Simulation summary

We ran PET-OMat-S (machine-learned potential) on TiRhCuGa intermetallic [#216] (+1.2% biaxial strain in the (111) plane) and found that its lowest optical phonon at the zone centre (negative if imaginary) is 92.22 cm⁻¹.